Calculated properties

## tetragonal CuAl5Te8 (copper aluminum telluride) (P-42m, no. 111)
strained cells' stresses (r2SCAN+rVV10) results
longitudinal elastic modulus (AMSET input): 69 GPa

## orthorhombic RaNb8O14 (radium niobium oxide) (Pbam, no. 55)
HSE results
calculated lowest direct bandgap: 0.86 eV

## trigonal BaSi4O9 (P321, no. 150)
r²SCAN results
high-frequency dielectric constant ε_∞ (r2SCAN): 2.86

## triclinic CuGe12Si16P3 (P1, no. 1)
r²SCAN results
static k value: 15

## orthorhombic DyV2Fe10 intermetallic (Immm, no. 71), (121) facet
r²SCAN results
surface energy γ: 2.2 J/m²

## aluminate sodalite Al6Ca4O12Te, temperature: 300, mass of: Te, mass: 16.0
Boltzmann equation in the hybrid HSE06, with Te's mass set to 16 results
average fractional linewidth Γ/ω at T = 300 K from the HSE06 phonon BTE with a fictitious mass for one atomic species: 2.37 %
HSE06-BTE ratio of four-phonon to total scattering for heat-conducting modes at T = 300 K, with the mass of one atomic species altered: 17.9 %

## monoclinic Sc3InS6 (scandium indium sulfide) (C2/c, no. 15), temperature: 900, bands: hse06, carriers: holes, doping: 19
AMSET without the carriers' screening of phonons (r2SCAN's bands fitted to HSE06's, with spin-orbit coupling) results
thermoelectric power from AMSET for 10¹⁹ holes/cm³ at 900 K: 523 uV/K
AMSET power factor S²σ at optimal hole doping at 900 K: 7.4 μW/(cm K²)
p-type PF_max (AMSET, best axis, 900 K): 12.1 μW/(cm K²)
thermoelectric power factor (PF) anisotropy ratio, best/worst axis, with hole doping optimized for the best axis (AMSET, T = 900 K): 4.0
dimensionless figure of merit at 900 K, optimized over hole concentration, for an assumed phonon thermal conductivity: 0.51

## Ti2S (Pnnm)
r²SCAN results
formation energy per atom: -1.2 eV/atom